Computed values

KNp2Te6 (Immm, #71), biaxially strained by +2% in the (001) plane
functional: DFT (PBEsol)
first-shell Np bond distance (max.): 3.195 Å
out-of-plane strain normal to (001): -2.113 %